compound & symmetry & case & method & free-to-bound emission linewidth at 300 K (hole capture in charge state +2) [eV] \\
\hline
4H-SiC & P63mc & I on C's site, on the 2b site with 4 Si neighbours at a mean 1.88 Å & DD-RSH-CAM & 0.43 \\